Computed values

Crystal, Space group, System, measured, Functional, Remark, Result
monoclinic ThPo2Br2, C2/m, "(001) surface plane, 13.5 Å thick film", -, HSE06, doubtful: this k-mesh is coarse for a metal, ionization potential 5.03 eV
monoclinic In3AlAs2Sb2, C2, "Zn_Al defect, on 1 of 5 sublattice sites", -, r²SCAN, -, substitution energy E_sub 0.79 eV
tetragonal YbRu2Si2, I4/mmm, -, -, HSEsol, -, calculated energy band gap 0.00 eV
tetragonal Sc4RhGa3, P4/mmm, "(110) surface plane, 9.3 Å thick film", -, r²SCAN, -, work function 3.91 eV
CsFe2Se3, Cmcm, "(110) surface, 7.4 Å film", -, HISS, -, largest atomic spin magnetic moment 3.185 μB
Ti3Zn2O, P4132, -, -, vdW-DF2, -, average DOS within approximately ±0.4 eV of the Fermi level 0.880 states/eV per atom
chalcopyrite AgInS2, I-42d, -, "band gap = 1.87 eV (chalcopyrite, 300 K)", HSE06, -, calculated width of the largest electronic gap close to EF 1.495 eV; calculated ε(lowest unoccupied) − ε(highest occupied) 1.495 eV
tetragonal FeIr2Al4, P4/mmm, -, -, r²SCAN, -, average DOS within approximately ±0.4 eV of the Fermi level 0.292 states/eV per atom
YbCd2, P63/mmc, "neutral Yb-on-Cd antisite (6-fold site), 36-atom cell, Yb-rich", -, N12, doubtful: it includes the strain energy of another functional's geometry, formation energy E_f 0.45 eV
TaRh, Pmma, -, -, r²SCAN, -, unit-cell edge length a 13.69 angstrom; length of lattice vector b 2.854 angstrom; unit cell dimension c 4.804 angstrom
tetragonal IrPt4, I4/m, -, -, PBEsol, -, atomic volume 14.8 A^3/atom
HfPd3Al2, P-3m1, "(10-10) surface, 3.8 Å film", -, r²SCAN, -, mean nearest-neighbour distance 2.522 angstrom; geometric slab thickness excluding atomic radii 2.543 angstrom; min. internuclear distance 2.428 angstrom